{"compound": "CH3N(CH)CH2CN(CH)CH3 adsorbed on Co(0001)", "method": "rev-vdW-DF2", "nearest-neighbour C_ads–Co_surf distance [Å]": 1.89, "nearest-neighbour N_ads–Co_surf distance [Å]": 2.06, "longest intra-adsorbate C-N bond length [Å]": 1.48, "C-C bond length of the adsorbed species [Å]": 1.52}
{"compound": "CH3NHCCH(ads) on CoAl(110) with Al/Co termination", "method": "rev-vdW-DF2", "nearest-neighbour C_ads–Co_surf distance [Å]": 1.91, "nearest-neighbour C_ads–Al_surf distance [Å]": 2.11, "carbon–hydrogen bond length in the adsorbate [Å]": 1.10, "C-C bond length of the adsorbed species [Å]": 1.39, "longest intra-adsorbate C-N bond length [Å]": 1.46, "nitrogen–hydrogen bond length in the adsorbate [Å]": 1.02}